DFT-r2SCAN predicts that Lu2LaO3N in Pnma, No. 62 has a density ρ of 9.28 g/cm^3 and a cohesive energy of 6.91 eV/atom. RPBE predicts that the (100) surface of Fe4Sb5Te3 in P1 (slab: large) has a ΔE_COOH* (RPBE) of -0.07 eV, a ΔE_HCOO* (RPBE) of -0.69 eV and a difference in adsorption energies ΔΔE_ads(COOH − HCOO) at the RPBE level of 0.61 eV.